Computed values

## H/Ge(110) (H-capped everywhere but the reacting site), band of the symmetric C-H stretch of CH3 bonded to Si (one mode per cell) at the reacting site after the step SiH3CH3(g) → SiH2CH3* + H* (at two bonded surface atoms (bare Ge and bare Ge)), slab model with a cell area of 1.4 nm²
DFT-PBEsol results
remark: not checked against measurements; the product may have lower forms
infrared intensity per cell for polarization perpendicular to the surface: 1.2 km/mol